Crystal; Symmetry; Method; Result
Fr2O2S2U; C2/m; r2SCAN+rVV10; "U 6d orbital occupancy per atom 2.3; occupied U 6d band center relative to the valence band maximum -3.80 eV; U 5f orbital occupancy per atom 2.7; occupied U 5f band center relative to the valence band maximum -2.05 eV; O 2p orbital occupancy per atom 4.4; occupied O 2p band center relative to the valence band maximum -3.40 eV"
Sc2ZnAs (scandium zinc arsenide); Amm2; r2SCAN; "Sc 3d orbital occupancy per atom 2.0; scandium 3d band centre (filled states only, Fermi level at zero) -1.72 eV; Zn 3d orbital occupancy per atom 9.9; zinc 3d band centre (filled states only, Fermi level at zero) -7.56 eV; As 4s orbital occupancy per atom 1.6; arsenic 4s band centre (filled states only, Fermi level at zero) -11.87 eV"
AgAsO5V; C2/c; r2SCAN+U; "Ag 4d orbital occupancy per atom 9.9; occupied Ag 4d band center relative to the valence band maximum -1.16 eV; V 3d orbital occupancy per atom 2.9; occupied V 3d band center relative to the valence band maximum -3.43 eV; As 4s orbital occupancy per atom 0.5; occupied As 4s band center relative to the valence band maximum -9.81 eV"
WRhPt2 intermetallic; Pmmn; r2SCAN; "W 5d orbital occupancy per atom 4.8; tungsten 5d band centre (filled states only, Fermi level at zero) -3.65 eV; Rh 4d orbital occupancy per atom 8.3; rhodium 4d band centre (filled states only, Fermi level at zero) -3.07 eV; Pt 5d orbital occupancy per atom 8.8; platinum 5d band centre (filled states only, Fermi level at zero) -4.27 eV"
ordered Ba0.5Sr0.5Ga; Amm2; r2SCAN; "Ba 5p orbital occupancy per atom 6.0; barium 5p band centre (filled states only, Fermi level at zero) -13.94 eV; Ga 4s orbital occupancy per atom 1.4; gallium 4s band centre (filled states only, Fermi level at zero) -5.80 eV; Ga 4p orbital occupancy per atom 2.8; gallium 4p band centre (filled states only, Fermi level at zero) -1.48 eV"
Ca3Cu4Si4; Immm; r2SCAN; "Cu 3d orbital occupancy per atom 9.7; copper 3d band centre (filled states only, Fermi level at zero) -3.51 eV; Si 3p orbital occupancy per atom 3.7; silicon 3p band centre (filled states only, Fermi level at zero) -2.70 eV"
CrMnCoGe (chromium manganese cobalt germanide); F-43m; r2SCAN; "Ge 4s orbital occupancy per atom 1.4; germanium 4s band centre (filled states only, Fermi level at zero) -10.06 eV; Ge 4p orbital occupancy per atom 3.3; germanium 4p band centre (filled states only, Fermi level at zero) -4.49 eV"
B2CaLaNi6Pd2; P6/mmm; r2SCAN; "La 5d orbital occupancy per atom 2.3; lanthanum 5d band centre (filled states only, Fermi level at zero) -2.72 eV; La 4f orbital occupancy per atom 0.2; lanthanum 4f band centre (filled states only, Fermi level at zero) -2.08 eV; Ni 3d orbital occupancy per atom 8.9; nickel 3d band centre (filled states only, Fermi level at zero) -1.99 eV"
Mg3FeAl8Si10O36; C2; r2SCAN+U; "O 2p orbital occupancy per atom 5.2; occupied O 2p band center relative to the valence band maximum -4.38 eV"
Fe6AlSi (iron aluminum silicide); Cmmm; r2SCAN; "Fe 3d orbital occupancy per atom 6.8; iron 3d band centre (filled states only, Fermi level at zero) -2.84 eV; Al 3p orbital occupancy per atom 2.6; aluminum 3p band centre (filled states only, Fermi level at zero) -4.05 eV; Si 3p orbital occupancy per atom 3.2; silicon 3p band centre (filled states only, Fermi level at zero) -4.72 eV"
Zr6RuSb2 (zirconium ruthenium antimonide); P-62m; r2SCAN; "Sb 5p orbital occupancy per atom 3.6; antimony 5p band centre (filled states only, Fermi level at zero) -3.60 eV"
Na2Ni(CN)4·3H2O; P-1; r2SCAN+rVV10; "Ni 3d orbital occupancy per atom 8.6; occupied Ni 3d band center relative to the valence band maximum -1.69 eV; C 2p orbital occupancy per atom 2.5; occupied C 2p band center relative to the valence band maximum -4.00 eV; O 2p orbital occupancy per atom 5.0; occupied O 2p band center relative to the valence band maximum -4.52 eV"
CeCuIn intermetallic; P-62m; r2SCAN; "In 5s orbital occupancy per atom 1.1; indium 5s band centre (filled states only, Fermi level at zero) -5.63 eV; In 5p orbital occupancy per atom 2.3; indium 5p band centre (filled states only, Fermi level at zero) -2.18 eV"
Sr2GaN (strontium gallium nitride); Pnma; r2SCAN+rVV10; "Ga 4s orbital occupancy per atom 1.4; gallium 4s band centre (filled states only, Fermi level at zero) -5.55 eV; Ga 4p orbital occupancy per atom 2.4; gallium 4p band centre (filled states only, Fermi level at zero) -1.54 eV; N 2p orbital occupancy per atom 4.6; nitrogen 2p band centre (filled states only, Fermi level at zero) -2.46 eV"
InScSeTe; R3m; r2SCAN+rVV10; "Sc 3d orbital occupancy per atom 1.7; In 5s orbital occupancy per atom 1.8; occupied In 5s band center relative to the valence band maximum -4.26 eV; In 5p orbital occupancy per atom 1.1; Te 5s orbital occupancy per atom 1.7; occupied Te 5s band center relative to the valence band maximum -11.70 eV"
Ca2PtGe (calcium platinum germanide); Amm2; r2SCAN; "Pt 5d orbital occupancy per atom 9.3; platinum 5d band centre (filled states only, Fermi level at zero) -3.30 eV; Ge 4s orbital occupancy per atom 1.7; germanium 4s band centre (filled states only, Fermi level at zero) -8.61 eV; Ge 4p orbital occupancy per atom 3.8; germanium 4p band centre (filled states only, Fermi level at zero) -2.39 eV"
La4Au3Sn intermetallic; Pmm2; r2SCAN; "Sn 5s orbital occupancy per atom 1.4; tin 5s band centre (filled states only, Fermi level at zero) -7.21 eV; Sn 5p orbital occupancy per atom 3.0; tin 5p band centre (filled states only, Fermi level at zero) -1.77 eV"
AsBiCuO5; P-1; r2SCAN+U; "As 4s orbital occupancy per atom 0.5; occupied As 4s band center relative to the valence band maximum -8.69 eV; As 4p orbital occupancy per atom 1.2; occupied As 4p band center relative to the valence band maximum -4.90 eV; O 2p orbital occupancy per atom 5.0; occupied O 2p band center relative to the valence band maximum -2.71 eV"
Sc3TiGa4 intermetallic; Pmma; r2SCAN; "Ga 4p orbital occupancy per atom 2.4; gallium 4p band centre (filled states only, Fermi level at zero) -2.88 eV"
CsGaSe3 (cesium gallium selenide); P21/c; r2SCAN+rVV10; "Cs 5p orbital occupancy per atom 6.0; occupied Cs 5p band center relative to the valence band maximum -8.15 eV; Ga 4s orbital occupancy per atom 1.0; occupied Ga 4s band center relative to the valence band maximum -6.99 eV; Ga 4p orbital occupancy per atom 1.8; Se 4p orbital occupancy per atom 4.5"
Ba2IrPt3Sb4 (barium iridium platinum antimonide); P-4m2; r2SCAN; "Ba 5p orbital occupancy per atom 6.0; barium 5p band centre (filled states only, Fermi level at zero) -13.56 eV; Ir 5d orbital occupancy per atom 8.4; iridium 5d band centre (filled states only, Fermi level at zero) -2.32 eV; Pt 5d orbital occupancy per atom 9.2; platinum 5d band centre (filled states only, Fermi level at zero) -3.57 eV"
Ca2RhSn6 intermetallic; Amm2; r2SCAN; "Rh 4d orbital occupancy per atom 8.6; rhodium 4d band centre (filled states only, Fermi level at zero) -2.39 eV; Sn 5s orbital occupancy per atom 1.5; tin 5s band centre (filled states only, Fermi level at zero) -7.20 eV; Sn 5p orbital occupancy per atom 2.8; tin 5p band centre (filled states only, Fermi level at zero) -2.59 eV"
Tl3Bi2PuS6 (thallium bismuth plutonium sulfide); C2/m; r2SCAN+rVV10; "Tl 6s orbital occupancy per atom 1.9; occupied Tl 6s band center relative to the valence band maximum -4.87 eV; Tl 6p orbital occupancy per atom 0.9; Bi 6s orbital occupancy per atom 2.0; occupied Bi 6s band center relative to the valence band maximum -10.47 eV; Bi 6p orbital occupancy per atom 2.1"
LaMg3Co intermetallic; P21/m; r2SCAN; "La 5d orbital occupancy per atom 3.0; lanthanum 5d band centre (filled states only, Fermi level at zero) -1.94 eV; La 4f orbital occupancy per atom 0.3; lanthanum 4f band centre (filled states only, Fermi level at zero) -1.35 eV; Co 3d orbital occupancy per atom 8.1; cobalt 3d band centre (filled states only, Fermi level at zero) -1.46 eV"